Computed values

Compound, Space group, Case, Method, Surface energy σ [J/m^2]
Mg3HfPd4(110), "P4/mmm, No. 123", 9.2 Å thin film, PET-OMat-S (machine-learned potential), 1.11